First-principles data

La6AgGa [I4/mmm, tetragonal]
functional: GGA-PBEsol
remark: without LO-TO splitting
top optical phonon: 134 cm⁻¹